Calculated properties

Q: What does r2SCAN+rVV10 give for BaPdS2 (space group Cmcm)?
A: The theoretical density is 5.05 g/cc, the energy above the convex hull of competing phases is 17 meV atom⁻¹ and the crystal binding energy relative to isolated atoms is 4.63 eV atom⁻¹.

Task: estimate the r2SCAN+rVV10 result for KBaSb (space group P$\bar{6}$2m).
Answer: theoretical density 4.11 g/cc, energy above the convex hull of competing phases 60 meV atom⁻¹ and crystal binding energy relative to isolated atoms 2.95 eV atom⁻¹